DFT results

Al2Ga4PN5 (P1) | r2SCAN (remark: doubtful: it includes the strain energy of another functional's geometry) | ΔE_mix vs. Cm Ga6PN5 and Cm Al6PN5 11.81 meV per atom
cadmium telluride, (110) film, about 12 Å thick, with selenium in place of the outermost tellurium | PBE | mean NN distance 2.744 angstrom | height difference Δz between the highest and lowest atoms 9.258 angstrom | distance from a substituted site to the nearest host atom in the film 2.669 angstrom
tetragonal ordered KTa0.5Nb0.5O3 (P4/mmm), Zr_{Ta} defect, site fraction 1/4 | PBEsol | energy of substitution 1.01 eV
tetragonal ordered PbTe0.5S0.5 (P4/mmm) | LDA (VWN) (remark: doubtful: it includes the strain energy of another functional's geometry) | ΔE_mix vs. Fm-3m PbS and Fm-3m PbTe 87.53 meV per atom
orthorhombic MgZnSiO4 (Imma) | PBE+D3 | conduction-band effective mass 0.32 mₑ
rhombohedral ordered Al0.75In0.25 (R-3m), Sn_{In} defect, 25% Sn doping, -1.5% biaxial strain in the (111) plane | LDA | density of electronic states g(E) within roughly 0.4 eV on either side of the Fermi level 0.415 states/eV per atom
alpha-gallium telluride, sheet, 2L | PBE+D3(BJ) (remark: doubtful: the k-mesh, or the interpolation on it, may be too coarse) | ionization energy 4.84 eV; vs measured: GaTe (C2/m): ionisation energy = 4.95 eV
In3GaAs2Sb2 (Cm), (010) surface, 11.0 Å film | HSE06 | ionization energy 5.07 eV
trigonal Ga3Al3As2PSb3(10-10) surface (P31m), film thickness 12.5 Å | PBEsol+D3 | ionization energy 4.77 eV
Cs2TeCl6 (Fm-3m), Mo substituting for Te, 1 in 4 | PBEsol | total spin moment per cell 2 Bohr magnetons | maximum spin magnetic moment on a single atom 1.866 Bohr magnetons
tetragonal ordered In0.2Ga0.8N (I-4), neutral He_{i} defect, 30-atom supercell, elemental reference states | PET-OMat-S (machine-learned potential) | formation enthalpy 1.99 eV
MnFeCo2B2 (Fmm2) | PBEsol | V/N 8.5 Å³ per atom